DFT results

## La₈CoRuIr₂ [P2/m]
r2SCAN results
electrons per atom (filled shells, La 5d): 2.1
band centre from the Fermi level (filled shells, La 5d): -1.90 eV
electrons per atom (filled shells, La 4f): 0.2
band centre from the Fermi level (filled shells, La 4f): -1.94 eV
electrons per atom (filled shells, Co 3d): 8.0
band centre from the Fermi level (filled shells, Co 3d): -1.58 eV

## K₂NiBr₂Cl₄ [I4/mmm]
r²SCAN+U+rVV10 results
electrons per atom (filled shells, Cl 3p): 5.5
band centre from the valence band top (filled shells, Cl 3p): -2.18 eV

## K2Yb2BiSb [P4mm]
r²SCAN+rVV10 results
electrons per atom (filled shells, K 3p): 6.0
band centre from the valence band top (filled shells, K 3p): -15.83 eV
electrons per atom (filled shells, Yb 5d): 1.5
electrons per atom (filled shells, Yb 4f): 13.9
band centre from the valence band top (filled shells, Yb 4f): -0.06 eV
electrons per atom (filled shells, Bi 6s): 1.6

## Rb₃H₆TeO₆Cl₃ [R-3c]
r2SCAN results
electrons per atom (filled shells, Te 5p): 1.4
band centre from the valence band top (filled shells, Te 5p): -6.00 eV
electrons per atom (filled shells, Cl 3p): 5.7
band centre from the valence band top (filled shells, Cl 3p): -0.24 eV
electrons per atom (filled shells, O 2p): 5.0
band centre from the valence band top (filled shells, O 2p): -2.77 eV

## KBiF₆ [P4₂/mcm]
r2SCAN results
electrons per atom (filled shells, K 3p): 6.0
band centre from the valence band top (filled shells, K 3p): -8.43 eV
electrons per atom (filled shells, Bi 6s): 0.9
band centre from the valence band top (filled shells, Bi 6s): -7.26 eV
electrons per atom (filled shells, Bi 6p): 0.8
band centre from the valence band top (filled shells, Bi 6p): -2.91 eV

## BaTiF₆ [R-3m]
r2SCAN results
electrons per atom (filled shells, Ba 5p): 6.0
band centre from the valence band top (filled shells, Ba 5p): -8.45 eV
electrons per atom (filled shells, Ti 3d): 1.7
band centre from the valence band top (filled shells, Ti 3d): -2.82 eV
electrons per atom (filled shells, F 2p): 5.6
band centre from the valence band top (filled shells, F 2p): -1.63 eV

## Cu2Nb3Se6 [Cmc21]
r2SCAN results
electrons per atom (filled shells, Cu 3d): 9.7
band centre from the Fermi level (filled shells, Cu 3d): -2.58 eV
electrons per atom (filled shells, Nb 4d): 4.2
band centre from the Fermi level (filled shells, Nb 4d): -2.67 eV
electrons per atom (filled shells, Se 4p): 4.5
band centre from the Fermi level (filled shells, Se 4p): -3.80 eV

## Sr₂Ir₂Ga [C2/c]
r2SCAN results
electrons per atom (filled shells, Ir 5d): 8.4
band centre from the Fermi level (filled shells, Ir 5d): -2.06 eV
electrons per atom (filled shells, Ga 4s): 1.4
band centre from the Fermi level (filled shells, Ga 4s): -6.40 eV
electrons per atom (filled shells, Ga 4p): 2.4
band centre from the Fermi level (filled shells, Ga 4p): -2.69 eV

## LaMoMnSi₂ [I-4m2]
r2SCAN results
electrons per atom (filled shells, La 5d): 2.3
band centre from the Fermi level (filled shells, La 5d): -2.67 eV
electrons per atom (filled shells, La 4f): 0.2
band centre from the Fermi level (filled shells, La 4f): -1.79 eV
electrons per atom (filled shells, Mo 4d): 5.5
band centre from the Fermi level (filled shells, Mo 4d): -2.12 eV

## Cu₃Zn₂Ga [Cmmm]
r2SCAN results
electrons per atom (filled shells, Cu 3d): 9.8
band centre from the Fermi level (filled shells, Cu 3d): -3.71 eV
electrons per atom (filled shells, Zn 3d): 10
band centre from the Fermi level (filled shells, Zn 3d): -7.93 eV
electrons per atom (filled shells, Ga 4s): 1.3
band centre from the Fermi level (filled shells, Ga 4s): -7.42 eV

## C₂₀H₁₅BrO₃S [P2₁]
r²SCAN+rVV10 results
electrons per atom (filled shells, C 2p): 2.7
band centre from the valence band top (filled shells, C 2p): -5.06 eV
electrons per atom (filled shells, H 1s): 0.7
band centre from the valence band top (filled shells, H 1s): -5.72 eV
electrons per atom (filled shells, O 2p): 4.3
band centre from the valence band top (filled shells, O 2p): -4.30 eV

## Sr₆Fe₅O₁₅ [P1]
r²SCAN+U results
electrons per atom (filled shells, Fe 3d): 5.7
band centre from the valence band top (filled shells, Fe 3d): -5.75 eV
electrons per atom (filled shells, O 2p): 5.1
band centre from the valence band top (filled shells, O 2p): -2.61 eV

## Hf4Fe2In3Sn2 [P2/m]
r2SCAN results
electrons per atom (filled shells, Hf 5d): 3.1
band centre from the Fermi level (filled shells, Hf 5d): -2.41 eV
electrons per atom (filled shells, Fe 3d): 6.9
band centre from the Fermi level (filled shells, Fe 3d): -2.08 eV
electrons per atom (filled shells, In 5s): 1.1
band centre from the Fermi level (filled shells, In 5s): -6.15 eV

## La₂MnScS₅ [Cmc2₁]
r2SCAN results
electrons per atom (filled shells, La 5d): 1.8
electrons per atom (filled shells, La 4f): 0.2
band centre from the Fermi level (filled shells, La 4f): -3.32 eV
electrons per atom (filled shells, Mn 3d): 5.4
band centre from the Fermi level (filled shells, Mn 3d): -4.11 eV
electrons per atom (filled shells, Sc 3d): 1.7

## LaPdGaGe₂ [I-4m2]
r2SCAN results
electrons per atom (filled shells, Ga 4s): 1.1
band centre from the Fermi level (filled shells, Ga 4s): -7.11 eV
electrons per atom (filled shells, Ga 4p): 2.0
band centre from the Fermi level (filled shells, Ga 4p): -4.73 eV
electrons per atom (filled shells, Ge 4s): 1.3
band centre from the Fermi level (filled shells, Ge 4s): -9.42 eV

## Bi₃CuO₆ [P2/m]
r2SCAN results
electrons per atom (filled shells, O 2p): 5.0
band centre from the valence band top (filled shells, O 2p): -2.79 eV

## Cs3Sb [P63/mmc]
r²SCAN+rVV10 results
electrons per atom (filled shells, Cs 5p): 6.0
band centre from the valence band top (filled shells, Cs 5p): -10.01 eV
electrons per atom (filled shells, Sb 5s): 1.8
band centre from the valence band top (filled shells, Sb 5s): -7.20 eV
electrons per atom (filled shells, Sb 5p): 4.8
band centre from the valence band top (filled shells, Sb 5p): -0.43 eV

## LaGaGe₂O₇ [P2₁/c]
r2SCAN results
electrons per atom (filled shells, O 2p): 4.9
band centre from the valence band top (filled shells, O 2p): -2.22 eV

## SrLa₂HfO₆ [R3]
r2SCAN results
electrons per atom (filled shells, La 5d): 1.2
band centre from the valence band top (filled shells, La 5d): -1.97 eV
electrons per atom (filled shells, La 4f): 0.2
band centre from the valence band top (filled shells, La 4f): -1.06 eV
electrons per atom (filled shells, Hf 5d): 1.7
band centre from the valence band top (filled shells, Hf 5d): -2.36 eV

## Pd₃Cu₃Al₂ [Pmmm]
r2SCAN results
electrons per atom (filled shells, Pd 4d): 9.4
band centre from the Fermi level (filled shells, Pd 4d): -3.82 eV
electrons per atom (filled shells, Cu 3d): 9.7
band centre from the Fermi level (filled shells, Cu 3d): -3.18 eV
electrons per atom (filled shells, Al 3p): 2.2
band centre from the Fermi level (filled shells, Al 3p): -4.43 eV

## V5Mo2Rh [I4/mmm]
r2SCAN results
electrons per atom (filled shells, V 3d): 3.9
band centre from the Fermi level (filled shells, V 3d): -1.80 eV
electrons per atom (filled shells, Mo 4d): 5.4
band centre from the Fermi level (filled shells, Mo 4d): -2.41 eV
electrons per atom (filled shells, Rh 4d): 8.2
band centre from the Fermi level (filled shells, Rh 4d): -3.83 eV

## Sr₃Co₂O₄Cl₂ [I4/mmm]
r²SCAN+U results
electrons per atom (filled shells, Co 3d): 7.2
band centre from the valence band top (filled shells, Co 3d): -3.36 eV
electrons per atom (filled shells, O 2p): 5.3
band centre from the valence band top (filled shells, O 2p): -2.66 eV
electrons per atom (filled shells, Cl 3p): 5.7
band centre from the valence band top (filled shells, Cl 3p): -3.78 eV

## LaCuAl2 [Cmcm]
r2SCAN results
electrons per atom (filled shells, Al 3p): 2.3
band centre from the Fermi level (filled shells, Al 3p): -2.30 eV

## AcNiReO₆ [P312]
r²SCAN+U results
electrons per atom (filled shells, Ni 3d): 8.2
band centre from the valence band top (filled shells, Ni 3d): -2.44 eV
electrons per atom (filled shells, Ac 6d): 0.9
band centre from the valence band top (filled shells, Ac 6d): -3.63 eV
electrons per atom (filled shells, Ac 5f): 0.4
band centre from the valence band top (filled shells, Ac 5f): -2.92 eV

## C₆H₆O₆U [Pnnm]
r²SCAN+rVV10 results
electrons per atom (filled shells, U 6d): 1.7
band centre from the valence band top (filled shells, U 6d): -3.40 eV
electrons per atom (filled shells, U 5f): 2.6
band centre from the valence band top (filled shells, U 5f): -1.49 eV
electrons per atom (filled shells, H 1s): 0.7
band centre from the valence band top (filled shells, H 1s): -4.72 eV

## LaMnCuSi₂ [I-4m2]
r2SCAN results
electrons per atom (filled shells, Cu 3d): 9.7
band centre from the Fermi level (filled shells, Cu 3d): -3.54 eV
electrons per atom (filled shells, Si 3p): 3.2
band centre from the Fermi level (filled shells, Si 3p): -3.15 eV

## Ba₂CaRuO₆ [Fm-3m]
r2SCAN results
electrons per atom (filled shells, Ba 5p): 5.9
band centre from the Fermi level (filled shells, Ba 5p): -11.43 eV
electrons per atom (filled shells, Ru 4d): 5.4
band centre from the Fermi level (filled shells, Ru 4d): -4.92 eV
electrons per atom (filled shells, O 2p): 5.1
band centre from the Fermi level (filled shells, O 2p): -2.52 eV

## YScW₂N₆ [C2/c]
r2SCAN results
electrons per atom (filled shells, N 2p): 4.1
band centre from the valence band top (filled shells, N 2p): -2.44 eV

## PuI₂Cl₆ [C2/c]
r²SCAN+rVV10 results
electrons per atom (filled shells, Pu 6d): 2.1
electrons per atom (filled shells, Pu 5f): 4.9
band centre from the valence band top (filled shells, Pu 5f): -2.06 eV
electrons per atom (filled shells, I 5p): 4.7
band centre from the valence band top (filled shells, I 5p): -1.58 eV
electrons per atom (filled shells, Cl 3p): 5.2

## TiCuAu₂ [Pmmn]
r2SCAN results
electrons per atom (filled shells, Ti 3d): 2.9
band centre from the Fermi level (filled shells, Ti 3d): -2.27 eV
electrons per atom (filled shells, Cu 3d): 9.7
band centre from the Fermi level (filled shells, Cu 3d): -2.90 eV
electrons per atom (filled shells, Au 5d): 9.6
band centre from the Fermi level (filled shells, Au 5d): -5.33 eV

## Pb2MgPuO6 [P21/c]
r²SCAN+U results
electrons per atom (filled shells, Pb 6s): 1.8
band centre from the valence band top (filled shells, Pb 6s): -5.75 eV
electrons per atom (filled shells, Pb 6p): 0.9
band centre from the valence band top (filled shells, Pb 6p): -3.33 eV
electrons per atom (filled shells, Pu 6d): 1.7
band centre from the valence band top (filled shells, Pu 6d): -4.61 eV

## BaTeO₄ [Pbcn]
r2SCAN results
electrons per atom (filled shells, Ba 5p): 5.9
band centre from the valence band top (filled shells, Ba 5p): -10.12 eV
electrons per atom (filled shells, Te 5s): 0.7
band centre from the valence band top (filled shells, Te 5s): -9.36 eV
electrons per atom (filled shells, Te 5p): 1.3
band centre from the valence band top (filled shells, Te 5p): -5.11 eV